First-principles data

| crystal | system | functional | remark | DSS [MHz] | magnitude of the transverse zero-field splitting from dipolar spin-spin coupling alone [MHz] |
|---|---|---|---|---|---|
| 4H-silicon carbide | B–Ge defect pair (BC–GeSi), 4H, Q = +1, S = 1, h-site Si plus cubic (k) C site, pseudo-C1 | r²SCAN on HSE06 geometries | such values missed their lab check; the ground state is unsure; not corrected for spin contamination; values under 150 MHz may be the supercell's | 2356 | 20 |